the CoPt5 (10-10) surface (P-62m, No. 189) (film thickness 4.1 Å) was studied in WC (remark: doubtful: it includes the strain energy of another functional's geometry), where its surface energy equals 2.52 J/m².

the Ba3Sr (100) surface (C2/m, No. 12) (film thickness 6.1 Å) was studied in r2SCAN, where its surface energy equals 0.31 J/m².

Within r2SCAN, the Ca4S3 (10-11) surface (R-3m, No. 166) (film thickness 6.8 Å) is found to have a surface energy of 1.05 J/m².

Within HSE06, the BaSrPtSi (11-20) surface (R3m, No. 160) (film thickness 6.4 Å) (remark: doubtful: it includes the strain energy of another functional's geometry) is found to have a surface energy of 0.61 J/m².

Within LDA, the Mg2Zn3STe4 (11-20) surface (R3m, No. 160) (film thickness 6.4 Å) is found to have a surface energy of 0.52 J/m².

the InAl4As3Sb2 (100) surface (C2, No. 5) (film thickness 14.1 Å) was studied in PET-OMat-S (machine-learned potential), where its surface energy equals 0.98 J/m².

the ZrAuGa (11-20) surface (P-6m2, No. 187) (film thickness 6.5 Å) was studied in HSE06 (remark: doubtful: it includes the strain energy of another functional's geometry), where its surface energy equals 1.81 J/m².

Within HSE12, the (100) surface of AgCl (P42/mnm) (10.6 Å film) (remark: doubtful: it includes the strain energy of another functional's geometry) is found to have a surface energy of 0.13 J/m².